* monoclinic Cu2HgSiSeTe3(010) (space group Cm), slab thickness = 4.3 Å: r²SCAN mean nearest-neighbour (NN) spacing 2.437 angstrom, film thickness (nucleus to nucleus) 4.206 angstrom, shortest interatomic distance d_min 2.335 angstrom